First-principles data

Calculations on TaNbRu2 (P2/m) with DFT (PBEsol) yield a lattice constant a of 4.528 Å, a lattice constant b of 3.057 Å, a lattice constant c of 8.967 Å, a density of 12.77 g/cm³, a mean distance to the nearest neighbour of 2.614 Å and a β of the conventional cell of 94.37 °.

With DFT (r2SCAN), we obtain for BaSr3F8 (Pm-3m) a lattice constant a of 5.897 Å.

Calculations on Pb replacing Ga (Pb_Ga) (site 1 of 3) in InGaSb2 (P3m1) (Pb doping level: 16.7%) with DFT (PBEsol) yield a lattice constant a of 4.511 Å, a lattice constant c of 22.24 Å, a mean distance from the doped site to its 4 nearest neighbours of 2.959 Å and a change in volume per atom of 3.275 %.

Calculations on B12GeC2 (Cm) with DFT (PBEsol) yield a lattice constant a of 8.898 Å, a lattice constant b of 5.700 Å and a lattice constant c of 5.577 Å.